Computed values

Calculations on KRb3Tl4S4 [P3m1] with HSE06 (remark: doubtful: it includes the strain energy of another functional's geometry) yield an energy of mixing from RbTlS and KTlS in the P3m1 structure of 0.666 meV/atom.